Calculated properties

formula	system	theory	spin-up minus spin-down electron count in the atom's Voronoi cell [electrons]
monoclinic O2Zr	F-Hf pair (F(O)–Hf(Zr)), charge 0, spin 1/2, on the O site with 3 Zr at a mean 2.09 Å, about C1 symmetry, nucleus: Zr with 7 O at 2.04 to 2.28 Å, 3.37 Å from the atom with the most spin	PBEsol on HSE06 geometries	0.055